Computed values

PBEsol ΔSCF on r²SCAN geometries predicts that the Ge_Y-F_O associate in cubic yttrium oxide (charge 0, on the Y site with 6 O at 2.28 Å, atom: Ge with 3 O at 1.95 to 2.04 Å, part of the defect) (remark: such values missed their lab check) has a ΔEB(Ge 2p) relative to Ge_Y (q = +1) of -1.34 eV.